Computed values

formula, symmetry, case, theory, result
SnPbCSi, Pm, 2 + 2 superlattice, r²SCAN, formation energy 0.85 eV/atom
CoPtNi₄Cu₂, "P3m1, no. 156", 1/1 SL, PET-OMat-S (machine-learned potential), formation energy 0.06 eV/atom
CoRh, "P4/nmm, no. 129", 2/2 SL, PET-OMat-S (machine-learned potential), formation energy 0.05 eV/atom
CoNiCu₂, "P2/m, no. 10", 1/1 SL, MACE-MPA-0 (machine-learned potential), shear modulus (VRH average) 64.76 GPa; VRH Young's modulus 171.7 GPa
Al3AsSb2, P3m1, -, PET-OMat-S (machine-learned potential), bulk modulus 53 GPa
PtPdGe2, Pmc21, -, PET-OMAD-S (machine-learned potential), cell volume per atom 16.0 Å³ per atom
Fe₂Pt₄CuNi, "Pmma, no. 51", 2/2 SL, MACE-MPA-0 (machine-learned potential), cell volume per atom 13.9 Å³ per atom
GaTe, -, nanosheet, PBE+D3(BJ), lattice constant a 4.074 angstrom; mean NN distance 2.565 angstrom; thickness d from the bottommost to the topmost atom 5.021 angstrom